[r2SCAN+rVV10//rev-vdW-DF2] atomic Ru overlayer on the Al-Ru co-terminated (110) face of RuAl, cell cross-section 1.01 nm^2 (remark: not checked against measurements; lies above a mixture of thinner and denser layers in rev-vdW-DF2; the slab's lower magnetic state isn't used): mean formation energy per adsorbate (9.9 per nm², against Ru(s)) = 0.82 eV, mean formation energy per adsorbate (11.8 per nm², against Ru(s)) = 0.68 eV, mean formation energy per adsorbate (13.8 per nm², against Ru(s)) = 0.62 eV
[rev-vdW-DF2] an adlayer of PtCp on Pt(111), 1.69 nm² cell (remark: not checked against measurements): mean formation energy per adsorbate (5.3 per nm², against Pt(s), CH4(g) and H2(g)) = 5.95 eV
[rev-vdW-DF2] SiF adsorbed on Ir(100), cell cross-section 1.19 nm^2 (remark: a forced packing, past saturation): mean formation energy per adsorbate (13.4 per nm², against HF(g), SiH4(g) and H2(g)) = -2.93 eV
[r2SCAN+rVV10//rev-vdW-DF2] an adlayer of NH2 on Si/Ti-terminated Ti5Si3(0001), 1.44 nm² cell (remark: not checked against measurements; the surface itself rearranges; run without spin, with rev-vdW-DF2's change with spin added): mean formation energy per adsorbate (14.6 per nm², against NH3(g) and H2(g)) = -0.30 eV
[rev-vdW-DF2] layer of adsorbed NH on the Al/Cu-terminated (001) facet of η2-CuAl (lattice axes ordered b < c < a), cell cross-section 1.23 nm^2 (remark: not checked against measurements; the surface itself rearranges; lies above a mixture of thinner and denser layers in rev-vdW-DF2): mean formation energy per adsorbate (2.4 per nm², against NH3(g) and H2(g)) = -0.45 eV, mean formation energy per adsorbate (4.1 per nm², against NH3(g) and H2(g)) = -0.55 eV, mean formation energy per adsorbate (6.5 per nm², against NH3(g) and H2(g)) = -0.65 eV
[RPBE//rev-vdW-DF2] adsorbed fluorine atoms on the Al-terminated D0₂₃-ZrAl3(110) surface, cell cross-section 1.47 nm^2 (remark: not checked against measurements; the surface itself rearranges; may be far too high, as forms that rebuild the surface were set aside): mean formation energy per adsorbate (14.3 per nm², against F2(g)) = -4.14 eV, mean formation energy per adsorbate (16.3 per nm², against F2(g)) = -4.09 eV
[RPBE//rev-vdW-DF2] surface-bound CH3O on the mixed Co/Si-terminated (110) plane of CoSi2, cell cross-section 1.21 nm^2 (remark: not checked against measurements; the surface itself rearranges; at best metastable in rev-vdW-DF2; lies above a mixture of thinner and denser layers in rev-vdW-DF2; may be far too high, as forms that rebuild the surface were set aside): mean formation energy per adsorbate (12.4 per nm², against CH4(g), H2O(g) and H2(g)) = 2.02 eV
[optB88-vdW//rev-vdW-DF2] adlayer of hfac on Al/Cu-terminated θ-CuAl2(101), 1.88 nm² cell, hfac: hexafluoroacetylacetonate (remark: not checked against measurements): mean formation energy per adsorbate (1.1 per nm², against H2O(g), CH4(g), HF(g) and H2(g)) = 7.08 eV, mean formation energy per adsorbate (1.6 per nm², against H2O(g), CH4(g), HF(g) and H2(g)) = 7.16 eV
[rev-vdW-DF2] an adlayer of SiH on Rh(100), 1.16 nm² cell (remark: a forced packing, past saturation): mean formation energy per adsorbate (14.6 per nm², against SiH4(g) and H2(g)) = -1.68 eV
[rev-vdW-DF2] Al(CH3) adlayer on the Al-terminated NiAl (100) facet, cell cross-section 1.0 nm^2 (remark: not checked against measurements): mean formation energy per adsorbate (9.0 per nm², against Al(s), CH4(g) and H2(g)) = -0.02 eV, mean formation energy per adsorbate (10.0 per nm², against Al(s), CH4(g) and H2(g)) = 0.21 eV
[optB88-vdW//rev-vdW-DF2] adlayer of HfCp on Hf/N-terminated HfN(100), cell cross-section 1.54 nm^2 (remark: not checked against measurements; lies above a mixture of thinner and denser layers in rev-vdW-DF2): mean formation energy per adsorbate (1.3 per nm², against Hf(s), CH4(g) and H2(g)) = 4.49 eV, mean formation energy per adsorbate (1.9 per nm², against Hf(s), CH4(g) and H2(g)) = 4.19 eV, mean formation energy per adsorbate (3.2 per nm², against Hf(s), CH4(g) and H2(g)) = 4.08 eV
[rev-vdW-DF2] adlayer of HfCp on Si-terminated HfSi(210) (axes b < c < a), cell cross-section 2.14 nm^2 (remark: not checked against measurements; lies above a mixture of thinner and denser layers in rev-vdW-DF2): mean formation energy per adsorbate (1.4 per nm², against Hf(s), CH4(g) and H2(g)) = 4.26 eV, mean formation energy per adsorbate (1.9 per nm², against Hf(s), CH4(g) and H2(g)) = 4.29 eV, mean formation energy per adsorbate (2.3 per nm², against Hf(s), CH4(g) and H2(g)) = 4.31 eV, mean formation energy per adsorbate (2.8 per nm², against Hf(s), CH4(g) and H2(g)) = 4.28 eV
[rev-vdW-DF2] Ni2Al3(10-11)-Al surface carrying an atomic C adlayer, cell cross-section 1.21 nm^2 (remark: not checked against measurements; the surface itself rearranges): mean formation energy per adsorbate (9.9 per nm², against CH4(g) and H2(g)) = 1.93 eV, mean formation energy per adsorbate (12.4 per nm², against CH4(g) and H2(g)) = 2.19 eV